Calculated properties

Formula & Symmetry & System & Theory & Remark & Result \\
\hline
hydrogen-passivated (2×1) reconstruction of the silicon (001) surface, outside the reaction site & - & reaction SiHCl3(g) → SiHCl2* + Cl* (dissociative adsorption; SiHCl2 goes to the Ge atom and Cl to the Si atom) at neighbouring atoms of two dimers in one row (bare Si and bare Ge), in-plane supercell area 2.36 nm² & transition-state theory on r2SCAN+rVV10 & this method missed its lab check on barriers & common logarithm of the barrier-crossing frequency per free site, in s⁻¹, from the gas at 1 Torr and 400 °C 1.7; common logarithm of the barrier-crossing frequency per free site, in s⁻¹, from the gas at 1 Torr and 600 °C 1.7; common logarithm of the barrier-crossing frequency per free site, in s⁻¹, from the gas at 1 Torr and 800 °C 1.7; common logarithm of the barrier-crossing frequency per free site, in s⁻¹, from the gas at 1 Torr and 1000 °C 1.8; log k (base 10, s⁻¹) referenced to the adsorbed state, T = 400 °C 10.0; log k (base 10, s⁻¹) referenced to the adsorbed state, T = 600 °C 10.5 \\
amorphous InGaZnO$_4$ surface with an OH density of 6.9 nm⁻² & - & reaction [C6H6N]* + MoO2Cl2 → Cl* + [C6H6N]MoO2Cl at a full inhibitor layer of aniline (bound by aniline + OH* → C6H6N* + H2O; 4.3 per nm²), 10 Pa gas pressure, 1.16 nm² cell & transition-state theory on rev-vdW-DF2//r2SCAN+rVV10 & not checked against measurements; from a constrained structure, not a true saddle; one patch of a glass that a learned potential made; the slab has a lower form; with estimated vibrations & Arrhenius E$_a$ of the reaction from the adsorbed state at 400 °C 0.84 eV; log k (base 10, k in s⁻¹) for the surface reaction from the adsorbed state at 400 °C 6.4; decadic logarithm of the reverse reaction rate constant, k in s⁻¹, at 400 °C 4.2; log10 of the reaction probability per surface collision at 400 °C -7.4 \\
Ge & - & hydrogen interstitial, q = +1 & HSE06 (partly with r2SCAN force constants) + T-matrix & not checked against measurements; rough, as an atom is too loosely held to be harmonic & ν$_{res}$ for phonon scattering 1.9 THz \\
HNEtMe adsorbed on Ir(111), with a quarter layer of O in fcc hollows (2×2) & - & coverage 0.98 per nm², intact & vdW-DF2 & - & shortest bond length between an N atom of the adsorbate and an Ir atom of the surface 2.34 Å \\
interstitial N at the coincidence interface of Si-terminated CoSi2(111) with bcc Ta(110) & - & one solute atom per 1.22 nm², matched at 5:8 surface cells, rotated by 24.7°, Ta strained by 0.5% and -1.5% & PBEsol & the same calculation in r2SCAN missed its lab check; an idealized interface, with no sites tried inside the Ta; the conductor would break within itself first & Rice-Wang change in cleavage work per impurity atom (negative when embrittling), impurity left on the CoSi$_2$ side of the cleaved interface 2.54 eV \\
gas-phase dissociative electron attachment e⁻ + InMe(OEt) → In(OEt) + CH3⁻ & - & - & r2SCAN-D4//ωB97X-D3(BJ) & not checked against measurements & thermodynamic threshold energy at 0 K 0.77 eV \\
bare monoclinic HfO2(001) & - & ordered monolayer of the phosphonic acid C11H25O4P (R-PO(OH)2 → RPO3H* + H*, R = 11-hydroxyundecyl, H* on a surface anion) & BEEF-vdW on rev-vdW-DF2 geometries & this kind of calculation missed its lab check; at one density or more, includes a rearrangement of the surface; at one density or more, protons moved, so the layer isn't quite the equation's product & packing density with the lower energy per molecule (2.53 vs. 3.79) 2.53 molecules/nm² \\
the reaction Si3H8* + Cl* → SiH3SiH2SiH2* + HCl* on Si-terminated Mo3Si(110) & - & - & rev-vdW-DF2 & - & length of the breaking Si-H bond in the transition state 2.05 Å; H–Cl distance in the transition state, forming bond 1.58 Å; magnitude of the TS imaginary frequency with the slab atoms held fixed 771 cm^-1; q$_{ads}$(TS), net Bader charge -0.76 e; zero-point energy contribution to the forward activation barrier -0.13 eV \\
gaseous HfOI & - & name: iodooxohafnium & PBE0-D3(BJ)//ωB97X-D3(BJ) & not checked against measurements; probably a little low, as the bonds to iodine come out too short & vertical EA 1.75 eV; vertical photodetachment energy of the anion 1.93 eV \\
Ru(0001) (clean) & - & band of the scissor of NH2 bonded to N and Ru (one mode per cell) at the reacting site after the step N2H4 → NHNH2* + H* (N2H4 dissociates at a bond to H), 1.0 nm² per periodic cell & PBEsol & not checked against measurements; the product may have lower forms & out-of-plane IR intensity per cell 21 km/mol \\
amorphous In-Zn-O with In:Zn = 1:1 & - & O atom (neighbours Zn at 1.95 Å (which has 5 O), Zn at 1.98 Å (4 O), Zn at 2.07 Å (5 O), In at 2.24 Å (6 O)), quenched sample no. 2, free of defects, convolved with a 1 eV broadening function, energies calibrated on the observed peak of ZnO & LAK with a full core hole on r2SCAN geometries & not checked against measurements; a learned potential made the glass & O K-edge absorption intensity at the top of peak 1 of 2 (as a cross section) 0.95 Mb; absolute height of the 2nd of 2 peaks in the oxygen K-edge absorption spectrum 1.12 Mb \\
single Ru adatom on the W(110) surface alloy with 25 at.% Cu in the outermost layer & - & - & r2SCAN+rVV10 & the added element's arrangement is assumed & shortest adatom–W bond length at the saddle point of the hop with the lowest activation energy 2.26 Å; transition-state height above the clean surface's topmost atom, for the lowest-barrier hop 1.70 Å; Bader charge in the transition state (TS) of the easiest hop -0.44 e; adatom local spin magnetic moment, magnitude, by Hirshfeld analysis at the saddle of the minimum-barrier hop 0.57 μB \\
a free-standing (100) film of 6 cation layers cut from polar orthorhombic (Pca21) HfO2 & - & polar axis c, 1×2 cell, bare, doped with 2 Gd for Hf and 1 O vacancy per 51 Å² cell, dopants in the outermost cation layer & r2SCAN on r2SCAN+rVV10 geometries & not checked against measurements; the doped film is only metastable & solution energy relative to bixbyite Gd$_2$O$_3$ and monoclinic HfO$_2$ 0.062 eV per Gd; vacuum-level step change ΔΔE_vac (doped minus undoped, dopant side minus opposite side) -1.01 eV \\
Co(0001) (clean surface) & - & Cl atom (bonded to 3 Co of the surface) of reacted SiHCl3 (split into Cl2Si (on Co), H (on Co) and Cl (on Co)), at a coverage of 1.19/nm² & PBEsol ΔSCF on r2SCAN+rVV10 geometries & its lab check passed, but had no case like this; other products may be lower & Fermi-referenced Cl 2p3/2 XPS binding energy calibrated to a single measured peak 198.67 eV \\
rhombohedral NbLiO$_3$ & #161 & arsenic-on-oxygen substitution & r2SCAN with HSE06 band edges & such peaks were too low in GaN; this method missed its lab check on levels & peak emission energy E$_{em}$ for hole capture at charge -1 (if radiative) 2.63 eV \\
GaPtLu & #62 & structure optimized with r2SCAN, axes chosen so that c > a > b & HSE06 + Boltzmann transport with a constant relaxation time & the same calculation in r2SCAN missed its lab check on Hall coefficients for a constant mean free path; a component's sign depends on the scattering that is assumed; so anisotropic that a polycrystal's value can lie far from the mean & ordinary R$_H$ at 295 K (H ∥ a, low-field limit, negative if electron-like) 5.17 ×10⁻¹⁰ m³/C; initial slope dρ_H/dB of the ordinary Hall resistivity for B ∥ b at 295 K (negative if electron-like) 2.45 ×10⁻¹⁰ m³/C; ordinary part of the weak-field Hall coefficient at 295 K for H//c (R$_H$ < 0 if electron-like) 1.02 ×10⁻¹⁰ m³/C; 295 K ordinary Hall coeff. (low field, avg. over directions, − for electrons, + for holes) 2.88 ×10⁻¹⁰ m³/C \\
amorphous SiO2 of low density & - & one CO molecule, at one cell's bottleneck, in a ring of 8 Si and 8 O atoms, centred 2.76 Å from the nearest atom of the undisturbed glass, closest contact C to O 2.85 Å & r2SCAN+rVV10 & the glass is a bond-switching model & distance covered in the barrier-crossing hop 5.0 Å; greatest start-to-end displacement of an atom of the glass matrix in the activated hop 0.1 Å; E$_{TS}$ − E(shallower site) for that single hop at coarser settings 0.18 eV; E$_m$ of that single hop from its lower-energy site (coarser settings) 0.19 eV \\
wurtzite-structure GaN containing 8.33 at.% strontium and 8.33 at.% germanium relative to total cations & - & stress-free, Ga$_{40}$Sr$_4$Ge$_4$N$_{48}$ SQS supercell, one configuration, monodomain & LDA & not checked against measurements; the atoms moved further after the cell was relaxed, which leaves some stress & elastic modulus C11 303 GPa; elastic modulus C12 125 GPa; elastic modulus C13 101 GPa; elastic modulus C33 325 GPa; elastic modulus C44 80 GPa \\
CH2CHCCH adsorbed on Si-terminated IrSi(011) (axes b < a < c) & - & - & detailed balance with unit sticking on optB88-vdW//rev-vdW-DF2 & the same calculation in rev-vdW-DF2 missed its lab check on binding energies & log₁₀ of the desorption rate coefficient in s⁻¹ at 200 °C -6.8; log₁₀ of the desorption rate coefficient in s⁻¹ at 300 °C -2.2; log₁₀ of the desorption rate coefficient in s⁻¹ at 400 °C 1.0 \\
zinc blende Al0.75Sc0.25N with B on 12.5% of the cation sites & - & stress-free, one quasi-random Al30Sc12B6N48 cell & PBEsol & the same calculation in HSE06 missed its lab check & calculated energy gap (counting any defect levels) 2.00 eV \\
B-Ta$_2$O$_5$ & - & silicon-on-oxygen substitution, site 4e (2 × Ta, mean bond length 1.91 Å) & DD-RSH-CAM & an unsure finite-size correction & E(2+/6+) - E$_{VBM}$ 4.58 eV; E$_{CBM}$ - E(2+/6+) 1.08 eV \\
SiBr$_2$I$_2$ on the Si-terminated C49-TiSi$_2$(021) surface (a < c < b) & - & - & detailed balance with unit sticking on rev-vdW-DF2 & this method missed its lab check on binding energies; some starts fell apart, so it may be short-lived & log₁₀ of the desorption rate coefficient in s⁻¹ at 200 °C 12.2; log₁₀ of the desorption rate coefficient in s⁻¹ at 300 °C 13.1; log₁₀ of the desorption rate coefficient in s⁻¹ at 400 °C 13.6 \\
gaseous RuF5 & - & name: ruthenium pentafluoride & r2SCAN-D4//ωB97X-D3(BJ) & not checked against measurements; a ground state's spin is unsure & adiabatic electron affinity (AEA) 4.23 eV; vertical photodetachment energy of the anion 4.74 eV \\
a free-standing (112) film of 8 cation layers cut from tetragonal (P42/nmc) Hf0.5Zr0.5O2 & - & indexed on a 3.6 × 3.6 × 5.2 Å cell, Hf and Zr in alternate planes, with 3 × (O replaced by NH) on each face per 37 Å² cell & LDA on r2SCAN+rVV10 geometries & not checked against measurements; sensitive to the arrangement of H & vacuum-level difference ΔE$_{vac}$ between the two sides (absolute value) 0.01 eV \\
the aqueous conversion of [Zr(C2H3O2)(OH)4(H2O)]⁻ (distorted octahedral, singlet, ligand bound by 1 carboxyl O) to [Zr(C2H3O2)(OH)4]⁻ (octahedral, singlet, ligand bound by 2 carboxyl O) & - & balanced by liquid water; ligand, in any protonation state: acetate & r2SCAN-D4/SMD//B3LYP-D4 with no outer waters & not checked against measurements & standard ΔG at 25 °C 4.2 kJ/mol \\
the gas-phase dissociation RuCl2(CO)4⁺ → RuCl(CO)4⁺ + Cl & - & - & ωB97M-V//ωB97X-D3(BJ) & not checked against measurements & ΔE of dissociation at 0 K 1.56 eV \\
•O=Al2 center near the interface of a-Al$_2$O$_3$ with single-layer MoS$_2$ & - & 2.1 angstroms inside the Al$_2$O$_3$ (amorphous) from interface 2 & HSE06+D3(BJ) & one site in one model; this method missed its lab check & thermodynamic charge transition level ε(0/-1) relative to the valence band maximum of monolayer MoS$_2$ 0.22 eV \\
TiO$_2$ in the rutile structure with Y on 2 of the Ti sites and 1 O site left vacant in 8 formula units & - & most stable of the arrangements considered, (001) epilayer, +2% equibiaxial strain, symmetry Imm2 & DD-PBE0 on r2SCAN+rVV10 geometries & not checked against measurements & calculated energy gap 4.25 eV \\
GeSi$_3$ & #115 & indium-on-germanium substitution, atomically ordered alloy & HSE06 & this method missed its lab check & highest stable charge state 0.00 e; lowest stable charge state -1 e \\
Y-doped 180° (100) domain wall (Y on the Hf site) in the polar orthorhombic Pca2_1 phase of HfO$_2$ & - & with the tetragonal pattern reversed and the polar layers in register, charge -1, defect at (0, 0, 0) of the non-polar parent's cell, one defect per 51 Å² of wall & r2SCAN on r2SCAN+rVV10 geometries & not checked against measurements; uncorrected for its images' field, which can attract the wall & E$_{bind}$ (defect–wall, positive when attractive) 0.143 eV; absolute energy difference between the two domains 0.003 eV \\
aqueous cleavage of the B-O bond of B(OH)2-OSi(OH)3 (a cluster model of borosilicate glass) by H2O2 (keeping its O-O bond) & - & explicit solvation by 3 further H2O, 1 mol dm⁻³ etchant, by an associative mechanism & ωB97M-V/SMD//B3LYP-D4 & this method missed its lab check; the change with temperature is unreliable & Gibbs energy of activation at 80 °C taken as the largest increase from the reactants or any preceding minimum 70.2 kJ/mol; log10 of the per-bond transition state theory rate in s⁻¹ at 80 °C in 1 M etchant 2.5 \\
amorphous In-Ga-Zn oxide (In:Ga:Zn = 1:3:2) & - & Ga atom (bonded to 4 O; 3.18 Å from the defect) at interstitial H (charge +1; as a hydroxyl; nearest metals Zn at 2.5 Å, In at 2.7 Å, Zn at 2.8 Å, Ga at 3.0 Å and Zn at 3.0 Å) & r2SCAN & such values missed their lab check; a learned potential made the glass & ⁷¹Ga quadrupolar coupling constant C_Q -19.1 MHz; η (EFG) 0.87 \\